Calculations on a Ga atom (bonded to 4 O at 1.82 to 1.89 Å) (the highest in coupling of 3 such) in amorphous InGaZnO4 (cooled at 270 K/ps) (defect-free, quenched sample 6) with LAK on r²SCAN geometries (remark: such values missed their lab check; a learned potential made the glass) yield a quadrupole coupling C_Q of ⁷¹Ga of 31.3 MHz.